With r2SCAN+rVV10//rev-vdW-DF2, we obtain for the transfer of one hydrogen atom from HCOOH* to the surface, leaving HCOO*, on Mo(321) initially covered with 2.4 Cp rings/nm² (1.67 nm² cell) (remark: the same calculation in rev-vdW-DF2 missed its lab check on clean surfaces' barriers; the layer has a lower arrangement that the search missed; any barrier to entering the layer is left out) a TS energy vs. gas-phase reactant of -1.68 eV. Calculations on the reaction AlH(CH3)2* → Al(CH3)2* + H* on Al-terminated θ-CuAl2(001) precovered with 2.2 hfac per nm² (1.83 nm² cell, hfac: hexafluoroacetylacetonate) with rev-vdW-DF2 (remark: this method missed its lab check on clean surfaces' barriers; the layer has a lower arrangement that the search missed; counts from the reactant's rearranged layer; the search may have missed a lower arrangement of the layer) yield a TS energy vs. gas-phase reactant of -0.89 eV. With RPBE//rev-vdW-DF2, we obtain for HCOOH* decomposition to COOH* + H* over Ir(111) in the presence of coadsorbed ethylcyclopentadienyl (EtCp) at 1.2 nm⁻² (1.61 nm² cell) (remark: any barrier to entering the layer is left out) a TS energy vs. gas-phase reactant of 0.84 eV. With RPBE//rev-vdW-DF2, we obtain for the reaction Rh(C2H4)2(Cp)* → Rh(C2H4)2* + (Cp)* on Rh(211) precovered with 7.9 NH per nm² (1.78 nm² cell) (remark: any barrier to entering the layer is left out) a TS energy vs. gas-phase reactant of 3.24 eV. Calculations on the dissociation of Si3H8* into SiH3SiH2* and SiH3* on the Si-terminated NiSi2(111) slab precovered by CO at 7.8 per nm² (1.15 nm² cell) with optB88-vdW//rev-vdW-DF2 (remark: the same calculation in rev-vdW-DF2 missed its lab check on clean surfaces' barriers; the layer has a lower arrangement that the search missed; counts from the reactant's rearranged layer; the top may be too high, as its layer is in a higher form than the reactant's; the layer is metastable; only an estimate, as no saddle converged) yield a TS energy vs. gas-phase reactant of 0.88 eV and a ΔE_a,app (covered − clean), with gas-phase reference states of 0.57 eV. With optB88-vdW//rev-vdW-DF2, we obtain for Si2H6* → 2 SiH3* on Si-terminated tetragonal MoSi2(112) with 6.5 Br/nm² preadsorbed (1.24 nm² cell) (remark: the same calculation in rev-vdW-DF2 missed its lab check on clean surfaces' barriers; the layer has a lower arrangement that the search missed; the surface itself rearranges; DFT didn't follow the whole path) a TS energy vs. gas-phase reactant of 1.36 eV and a ΔE_a,app (covered − clean), with gas-phase reference states of 1.16 eV. With rev-vdW-DF2, we obtain for the reaction HCOOH* → HCOO* + H* on Ru(0001) precovered with 0.6 cymene per nm² (1.59 nm² cell, cymene: p-cymene) (remark: this method missed its lab check on clean surfaces' barriers; any barrier to entering the layer is left out) a TS energy vs. gas-phase reactant of -0.55 eV. Calculations on Ti(CH3)Cl3* dissociation to Ti(CH2)Cl3* + H* over Ti-precovered (17.6 nm⁻²), Si-terminated C54-TiSi2(111) (1.36 nm² cell) with r2SCAN+rVV10//rev-vdW-DF2 (remark: the same calculation in rev-vdW-DF2 missed its lab check on clean surfaces' barriers; the program warned about an electronic state) yield a TS energy vs. gas-phase reactant of -5.30 eV.